First-principles data

## Hf2TiPd4As4 (space group P1), lutetium replacing hafnium (Lu_Hf) (15-fold site), 1-in-6 replacement
PBEsol results
substitutional energy: -0.41 eV